Calculations on YTaIBr7 (P1) with SevenNet-l3i5+D3(BJ) (machine-learned potential) yield an energy of formation of -1.4 eV per atom.
Calculations on Mg3CO (Cmme) with DFT-PBE yield a density of states within about 0.2 eV of the Fermi level of 0.068 states/eV per atom.